Calculated properties

## ZnInGaO₄ (zinc indium gallium oxide) [R3m], As_In defect, ordered cell, defect charge +2
PBEsol (partly with r2SCAN force constants) + T-matrix results
remark: not checked against measurements; the defect's scattering is probably a little low; a charged defect's resonance can depend on the cell's size; the real, disordered material conducts heat much less well
minimum resonant phonon-scattering frequency, sharp or broad, from the phase shifts δ(ω): 2.4 THz

## non-crystalline GeSe₂, one N2 molecule
rev-vdW-DF2 on r2SCAN+rVV10 geometries results
remark: not checked against measurements; a learned potential made the glass; in some cells counted from a lower form of the glass
ΔE_sol (free gas → lowest-energy site, negative if exothermic, median over 5 cells): -0.19 eV

## Al–P bond cleavage in AlCl₂(H₂O)-PH₂ (a cluster model of AlP) by HCl in aqueous solution, 1 M pre-complexed etchant, +3 explicit H2O, new metal-ligand bond forms first
LC-ωPBE-D3(BJ)/SMD//B3LYP-D4 results
remark: this method missed its lab check; the change with temperature is unreliable; the metal has fewer neighbors than in many solids, so may react far more easily than its film; the metal may hold too few waters; ωB97M-V's barriers on metals are below measured ones
base-10 logarithm of the per-bond Eyring rate in s⁻¹ at 80 °C and a pre-associated etchant concentration of 1 mol L⁻¹: 4.9

## P impurity replacing Hf at the 180° DW on (010) in the polar o-phase (Pca2_1) of Hf₀.₅Zr₀.₅O₂, cations ordered in alternating (001) layers, Pbca-type wall reversing the tetragonal pattern but keeping polar-layer registry, q = +1 defect on the (0, 0, 0) site of the paraelectric parent cell, one per 53 Å² of wall
r2SCAN+rVV10 results
remark: not checked against measurements; the defect partly reverses its neighbours; uncorrected for its images' field, which can attract the wall
E_bind (defect–wall, positive when attractive): -0.040 eV
defect energy offset between the two domains, magnitude: 0.000 eV

## a-Ga-Zn-O (cation ratio Ga:Zn = 2:1), O atom (neighbours Ga at 1.84 Å (which has 4 O), Ga at 1.84 Å (4 O), Zn at 2.05 Å (4 O); 2.13 Å from the defect) at an O vacancy (charge +2; the missing O was bonded to 1 Ga and 2 Zn; nearest metals Ga at 1.9 Å, Zn at 2.9 Å, Ga at 2.9 Å, Zn at 3.0 Å and Zn at 3.1 Å)
r2SCAN with half a core hole results
remark: such values missed their lab check; a learned potential made the glass
O K-edge onset energy relative to that of the same atom in the defect-free cell: -0.56 eV
O K-edge NEXAFS centroid shift referenced to the same atom without the defect: -0.02 eV

## reactant complex of the gas-phase silylation Hf(N(CH3)2)4 + SiH2Cl2 → Hf(N(CH3)2)3(SiHCl2) + HN(CH3)2, singlet state
ωB97X-D3(BJ) results
d(H–N) for the bond formed by the reaction: 2.43 Å
hydrogen-nitrogen bond order from Mayer analysis for the bond that the reaction forms: 0.00

## a-In–Ga–Zn–O with cation ratio In:Ga:Zn = 1:1:4, O atom (of a hydroxyl; neighbours Zn at 1.93 Å (which has 4 O), In at 2.22 Å (7 O); H at 0.965 Å; 0.97 Å from the defect) at interstitial H (charge -1; as a hydroxyl; nearest metals Zn at 2.5 Å, In at 2.6 Å, Zn at 2.9 Å, In at 2.9 Å and Zn at 3.4 Å)
r2SCAN ΔSCF results
remark: a learned potential made the glass; metals trap two of the electrons, and in HSE06 such forms are almost never as stable as charge +1; includes a lasting rearrangement of the glass; without the cell's charged background, about 0.2 eV higher per unit of positive charge
O 1s chemical shift in binding energy, referenced to the average of all O sites in the defect-free film: 1.22 eV

## a free-standing (-111) film of 6 cation layers cut from monoclinic (P21/c) ZrO2, bare, doped with 1 Y for Zr and 1 interstitial H per 44 Å² cell, dopants in the second cation layer
r2SCAN+rVV10 results
remark: not checked against measurements
mean bond-vector displacement upon doping in cation plane 1 from the face nearest the dopants: 0.05 Å
mean bond-vector displacement upon doping in cation plane 2 from the face nearest the dopants: 0.13 Å
mean bond-vector displacement upon doping in cation plane 3 from the face nearest the dopants: 0.08 Å
mean bond-vector displacement upon doping in cation plane 4 from the face nearest the dopants: 0.03 Å
mean bond-vector displacement upon doping in cation plane 5 from the face nearest the dopants: 0.01 Å
mean bond-vector displacement upon doping in cation plane 6 from the face nearest the dopants: 0.01 Å

## reaction of [SiF₃(SiH₂BH₃)]⁻ with H₂O in water to give [SiH₃(BH₃)]⁻ and SiF₃(OH), in pure water, 1 M undissociated molecules, continuum solvation only
LC-ωPBE-D3(BJ)/SMD//B3LYP-D4 results
remark: checked against only a few measurements
ΔG at 25 °C: -83.6 kJ/mol

## reaction Mo((CH₃)₃CN)2(N(CH₃)₂)2* → Mo((CH₃)₃CN)(N(CH₃)₂)2* + (CH₃)₃CN* on Mo(110) precovered with 9.1 CO per nm², periodic surface cell of 1.75 square nanometres
RPBE//rev-vdW-DF2 results
remark: the barrier may be far too high, as the path may not begin at the reactant's lowest pose; the layer rearranges into a higher form than its reference, and a lower one may exist; only an estimate, as no saddle converged; the reactant is unbound in this method, so this means little
forward barrier Ea,fwd, referenced to the adsorbed reactant: 6.21 eV

## Si-I, Al_Si–Oᵢ center, total spin moment of 1 μB in the 0 charge state and 0 μB in the -1 charge state
DD-r2SCAN results
remark: one charge is never the lowest (negative U)
mass-weighted lattice relaxation ΔQ between the 0 and -1 charge states: 1.47 amu^½ Å
maximum ionic displacement between the 0 and -1 charge states: 0.14 Å

## aminated m-HfO₂(001) carrying 3.8 μ2-NH₂ and 3.8 μ2-OH per nm², band of the bend of OH bonded to two Hf and Mo (the higher in wavenumber of 2 such; one mode per cell) at the reacting site after the step N-H* + MoO2Cl2 → N-MoO2Cl* + HCl, slab model with a cell area of 1.1 nm²
r2SCAN+rVV10 results
remark: such values missed their lab check in r2SCAN+rVV10; the product may have lower forms
harmonic vibrational wavenumber ν̃: 952 1/cm
harmonic wavenumber after deuteration (H → D): 708 1/cm

## HCOO on O/Ru(0001) at an O precoverage of 5.9 atoms/nm², periodic surface cell of 1.02 square nanometres
RPBE//rev-vdW-DF2 results
remark: the same calculation in rev-vdW-DF2 missed its lab check on clean surfaces
formation energy w.r.t. H₂O(g) + CH₄(g) + H₂(g): 1.80 eV
shift in adsorption energy vs. the clean surface (positive if weaker): 0.23 eV

## six-coordinate site of α-AlF₃(011̄2), reaction Al* + 3 F* + 3 C2H6(g) → Al vacancy + Al(C2H5)3(g) + 3 HF(g) at a top Al atom (originally bonded to 6 F), in-plane supercell area: 1.92 nm2
RPBE//r2SCAN+rVV10 results
remark: r2SCAN+rVV10 missed its lab check on which materials etch
energy change of the overall reaction per etched atom: 9.31 eV

## C vacancy near the interface of a SiO₂ layer on 4H-SiC(112̄0), 2.3 Å past interface 1 into 4H-SiC, position bonded to 4 silicon atoms
TASK results
remark: one site in one model; involves a charge that breaks a bond of the interface's own; the same calculation in HSE06 missed its lab check
-1/-2 CTL referenced to the 4H-SiC VBM: 2.89 eV

## reaction Rh(CH3C(O)CHC(CH2)O)(acac)2* → Rh(acac)2* + CH3C(O)CHC(CH2)O* on Rh(111) precovered with 23.5 B per nm², 1.57 nm² cell, acac: acetylacetonate
harmonic transition-state theory on rev-vdW-DF2 results
remark: this method missed its lab check on clean surfaces' barriers; the surface itself rearranges; the layer rearranges into a higher form than its reference, and a lower one may exist; the layer has a lower arrangement that the search missed; counts from the reactant's rearranged layer; the search may have missed a lower arrangement of the layer
common logarithm of the rate constant of the back reaction in s⁻¹ per site, at 300 °C and unit coverages: -14.0

## monoclinic O₂Zr, Mg_Zr–Vac_O center, charge +1, spin 1/2, on the O site with 3 Zr at a mean 2.09 Å, about C1 symmetry, nucleus: O with 1 Mg at 2.19 Å and 2 Zr at 2.21 to 2.31 Å, with the most spin
DFT-HSE06 results
remark: this charge is never the stable one
¹⁷O principal hyperfine coupling constant (smallest in magnitude): 79.5 MHz
principal component of A(¹⁷O) with the second-largest magnitude: 80.9 MHz
¹⁷O A-tensor eigenvalue of largest magnitude: -293 MHz
core spin-polarisation contribution to A_iso(¹⁷O): 107 MHz

## ordered Hf₀.₅Zr₀.₅O₂ [Pc], C_O–La_Zr center, polar orthorhombic phase, Hf and Zr in alternate (001) planes, charge +1, at a 4-fold site of O, C1 symmetry, local vibrational mode: the only one
DFT-r2SCAN results
remark: its lab check passed, but had no case like this; the structure may be metastable in r2SCAN
ω_harm: 871 1/cm
harmonic frequency with ¹³C substituted for ¹²C at the defect C atom: 849 1/cm

## Zr(N(CH3)2)3Cp adsorbed on Al-terminated D023-ZrAl3(110)
optB88-vdW//rev-vdW-DF2 results
remark: the same calculation in rev-vdW-DF2 missed its lab check on binding energies
harmonic ΔG_ads at 200 °C, 10 Pa: 0.03 eV
harmonic ΔG_ads at 300 °C, 10 Pa: 0.38 eV
harmonic ΔG_ads at 400 °C, 10 Pa: 0.73 eV

## Re [P6₃/mmc], Sb diffusion via vacancies, replacing rhenium, with a rhenium-site vacancy as its partner
optB86b-vdW on r2SCAN geometries results
remark: not checked against measurements
migration energy along [001]: 2.06 eV
upper bound on the 3D migration barrier: 2.09 eV
maximum saddle-point energy of the dopant-moving jumps, with the lowest dopant–vacancy pair as zero: 0.92 eV
Eb(solute–vacancy), with Eb > 0 for attraction: 0.66 eV

## CH₃CCC* → CH₂CCC* + H* on Co/Si-terminated CoSi₂(110)
harmonic transition-state theory on optB88-vdW//rev-vdW-DF2 results
remark: the same calculation in rev-vdW-DF2 missed its lab check on barriers
decadic logarithm of the forward rate coefficient in s⁻¹ at 200 °C: 6.0
decadic logarithm of the forward rate coefficient in s⁻¹ at 300 °C: 7.2
decadic logarithm of the forward rate coefficient in s⁻¹ at 400 °C: 8.0
common logarithm of the rate constant of the back reaction in s⁻¹ per site, at 300 °C and unit coverages: 10.2

## reaction in water with HF and In(NH₂)₂(NH₃)(NHIn(NH₂)₂(NH₃)) as reactants and InF(NH₂)₂(NH₃) and In(NH₂)₃(NH₃) as products, in pure water, 1 M undissociated molecules, continuum solvation only
ωB97M-V/C-PCM//B3LYP-D4 results
remark: checked against only a few measurements
ΔG at 25 °C: -74.2 kJ/mol

## rutile O₂Sn [P4₂/mnm], Ga_Sn–Ga_Sn center, ground-state structure at each charge state q
DFT-HSE06 results
remark: not checked against measurements
relaxation volume ΔV_rel of the -1 charge state, Fermi energy at the valence band edge: -7.1 Å3
ΔV_rel (q = -1, EF = EC): -15.9 Å3

## diffusion of the pair of substitutional As and a vacancy on Si sites along the (114)[1-10] symmetric tilt grain boundary in C11b WSi2
DFT-r2SCAN results
remark: not checked against measurements
energy of the defect at the boundary minus that of the same defect in bulk WSi₂: -2.15 eV

## zircon-type HfO₄Si, N_O defect, total spin moment of 0 μB in the +1 charge state and 1 μB in the 0 charge state
DD-r2SCAN results
remark: one charge is never the lowest (negative U); the same atoms are lower as another defect; the spin is unsure
trap level Et − Ev (1+/0): 1.83 eV
trap depth Ec − Et (1+/0): 6.76 eV

## amorphous Ga₂O₃ (a-Ga₂O₃), Ga atom (bonded to 5 O at 1.88 to 2.01 Å), pristine, quenched model 8
r2SCAN with semicore states results
remark: such values missed their lab check; a learned potential made the glass; the sign means little, as η is near 1
NQCC C_Q for Ga-71: 19.3 MHz

## hexagonal La2O3 [P-3m1], N on O's site next to a vacancy of La, charge +2, at a 4-fold site of O, C1 symmetry, local vibrational mode: the highest of 3, mainly a stretch of O-N
DFT-r2SCAN results
remark: its lab check passed, but had no case like this
ω_harm: 1347 1/cm
localised-mode wavenumber in the harmonic approximation for ¹⁵N rather than ¹⁴N on the defect's N site: 1324 1/cm
¹⁸O-labelled mode wavenumber in the harmonic approximation (label replacing one ¹⁶O at 1.25 Å from the N of the defect): 1319 1/cm

## gaseous WO2(NH2), name: amidodioxotungsten
G0W0@ωB97X-D3(BJ)//ωB97X-D3(BJ) results
remark: not checked against measurements
ionisation energy of occupied level 13, counted from the highest, degenerate levels grouped: 28.4 eV

## Ta₂N (tantalum nitride) [P3̄1m], Hf_Ta defect, chemical-potential range limited by precipitation of the pure elements or by vacancies forming spontaneously, without other compounds as competing phases
PBEsol on r2SCAN geometries results
remark: not checked against measurements
Hf impurity formation energy in the Ta-rich limit, referenced to bulk Hf: -0.63 eV
Hf impurity formation energy in the N-rich limit, referenced to bulk Hf: -2.21 eV

## the reaction SiH3Cl* → SiH3* + Cl* on Ni/Si-terminated NiSi(111) precovered with 2.6 PF3 per nm², 1.16 nm² cell
RPBE//rev-vdW-DF2 results
remark: the clean surface was searched harder than the layer
ΔEa,app (covered − clean), with gas-phase reference states: 0.44 eV

## bare Cu(110) substrate, ordered monolayer of the carboxylic acid C13H26O2 (R-COOH → RCOO* + ½ H2, R = dodecyl), 3.72 molecules/nm², 1 per cell
rev-vdW-DF2 results
remark: this kind of calculation missed its lab check; such tilts were far too large
θ_tilt of the chains (vs surface normal): 48 degrees

## the aqueous cleavage of the Si-C bond of Si(OH)F2-CH3 (a cluster model of a low-k organosilicate) by HF, 3 further explicit waters, etchant at 1 mol/L, associative path
DLPNO-CCSD(T)/CBS//B3LYP-D4 plus ωB97M-V/SMD solvation results
remark: this method missed its lab check
G(product complex) − G(separated reactants) at 25 °C: -70.1 kJ/mol